{"formula": "zirconium orthosilicate", "sg": "I4_1/amd, #141", "case": "La_Zr–N_O center", "xc": "DFT (r2SCAN)", "remark": "La_Zr–N_O(+3) may not be converged; the host may rearrange around La_Zr–N_O(+3)", "metastable transition level above valence band (+3/+2) [eV]": 0.55}
{"formula": "(01-1) Mo3S4 surface", "sg": "P-1, #2", "case": "top layer S, then S and 2 S", "xc": "DFT (r2SCAN)", "outer atoms move out from slab middle (S) [Å]": 0.16}